[transition-state theory on PBE0-D3(BJ)] gas-phase reaction Mo(NMe2)4 + H2O → Mo(NMe2)3(OH) + HNMe2 (remark: not checked against measurements; the barrier from the reactants' complex may be much higher): log10 of the pseudo-first-order rate coefficient (s⁻¹) at 200 °C under 100 Pa of the co-reactant = 0.9, log10 of the pseudo-first-order rate coefficient (s⁻¹) at 300 °C under 100 Pa of the co-reactant = 1.2, log10 of the pseudo-first-order rate coefficient (s⁻¹) at 400 °C under 100 Pa of the co-reactant = 1.4
[a mean-field microkinetic model on rev-vdW-DF2 (worse than guessing on published processes)] non-plasma ALD of iridium on (111)-oriented iridium with H₂O₂ dosed after each (MeCp)Ir(CHD) pulse, doses: 10 Pa for 2 s then 100 Pa for 10 s, with 5 s purges, chd: 1,3-cyclohexadiene (remark: this model missed its lab check; the model has no sink for the precursor's carbon, so any that stays limits growth; self-limited growth): net Ir atom uptake per ALD cycle at 300 °C = 1.8 atoms/nm²
[rev-vdW-DF2] Al(CH₃)Cl₂/W(110) (remark: some starts fell apart, so it may be short-lived): nearest surface W distance from adsorbate Al = 2.71 Å, nearest surface W distance from adsorbate Cl = 2.55 Å, adsorbate Al–C bond length = 1.96 Å, adsorbate C–H bond length = 1.10 Å, adsorbate Al–Cl bond length = 2.31 Å
[r2SCAN] nickel monoaluminide (NiAl) in Pm3̄m, Ti replacing Al, CsCl type structure, 108-site supercell (remark: the lone C has another site of nearly the same energy): Ti Bader charge = 1.38 e, minimum Ti-Ni distance = 2.48 Å, Ti off-site displacement = 0.00 Å, coordination number of Ti = 8, relaxation volume = 3.5 Å³, isotropic part of the elastic dipole tensor = 3.9 eV
[HSE06] 4H-SiC in P63mc, interstitial Pt, net spin 1 μB at charge -1 and 0 μB at charge -2 (remark: such barriers missed their lab check, and real ones can be far lower): classical electron capture barrier at charge -1 from the configuration coordinate diagram = 0.07 eV, Marcus-theory energy barrier to electron capture, initial charge -1 = 0.07 eV
[harmonic transition-state theory on RPBE//rev-vdW-DF2] breakdown of CH₃OH already adsorbed on Al/Ir-terminated IrAl(110) into CH₃* and OH*: log10 of the rate constant of the forward reaction in s⁻¹ at 200 °C = -3.5, log10 of the rate constant of the forward reaction in s⁻¹ at 300 °C = -0.4, log10 of the rate constant of the forward reaction in s⁻¹ at 400 °C = 1.7, log10 of the reverse reaction rate per site in s⁻¹ at unit coverages and 300 °C = -4.1, log10 of the reactive sticking coefficient at 300 °C = -14.9
[optB88-vdW//r2SCAN+rVV10] bare Mo(110), reaction [O]* + Mo(CO)6 → [O]Mo(CO)5* + CO at a full inhibitor layer of butanoic acid (bound by nPrCOOH → C4H7O* + O* + ½ H2; 3.9 per nm²), less one molecule per cell,, 1.54 nm² cell (remark: not checked against measurements; from a constrained structure, not a true saddle): transition-state level, with the zero of energy at the separated reactants = 0.18 eV, activation barrier from the adsorbed state = 0.91 eV
[optB88-vdW//r2SCAN+rVV10] clean Co(0001) surface, reaction AcOH → OAc* + H* (by O-H scission; AcOH = acetic acid), 0.84 nm² cell (remark: r2SCAN+rVV10 missed its lab check on barriers): activation barrier from the adsorbed state = 0.50 eV, transition-state level, with the zero of energy at the separated reactants = -0.26 eV
[PBE0-D3(BJ)//ωB97X-D3(BJ)] bond scission in a free TiF₃(OH) molecule to form TiF₃ and OH (remark: not checked against measurements): bond dissociation energy at 0 K = 4.45 eV
[B3LYP-D4/C-PCM] Si–C bond cleavage in the SiC or SiCO cluster model Si(OH)₃-CH₂CH₂SiH₃ by OH⁻ in aqueous solution, 3 further explicit waters, etchant at 1 mol/L, associative path (remark: this method missed its lab check): Gibbs free energy at 25 °C of the upper point relative to the lower point (points taken from the ωB97M-V barrier) = 170.9 kJ mol⁻¹
[HSE06] β-silicon nitride in P6₃/m, H in an interstitial position adjacent to a Si antisite on the N site, in its lowest form at each charge (remark: the pair may not be bound; not checked against measurements): (0/-2) charge transition level above the VBM at -1.5% hydrostatic volume change = 4.438 eV, (0/-2) charge transition level above the VBM at +1.5% hydrostatic volume change = 4.515 eV, (0/-2) charge transition level above the VBM at -2% biaxial strain in the (001) plane = 4.290 eV, (0/-2) charge transition level above the VBM at +2% biaxial strain in the (001) plane = 4.609 eV, CTL (0/-2) from the valence band edge at -1% strain, [100] uniaxial loading, most favourable orientation = 4.420 eV, CTL (0/-2) from the valence band edge at +1% strain, [100] uniaxial loading, most favourable orientation = 4.477 eV
[r2SCAN+rVV10] hydroxylated α-Al2O3(0001), with 15.3 bridging OH per nm², surface O atom (bonded to H and 2 Al, and to Zr of the adsorbate; donating 2 H bonds to O; 0.1 Å above the adsorbate-free surface's top heavy atom; one of 2 alike) beside the adsorbed product of the step O-H* + ZrCp(NMe2)3 → O-Zr(C5H5)(NMe2)2* + HNMe2, coverage 0.73 per nm² (remark: the product may have lower forms): O–H bond length = 0.98 Å, minimum O–Al bond length = 1.85 Å, length of the longest oxygen–aluminum bond = 2.06 Å, oxygen–zirconium bond distance to the adsorbate = 2.38 Å, closest H···O contact among donated hydrogen bonds = 2.00 Å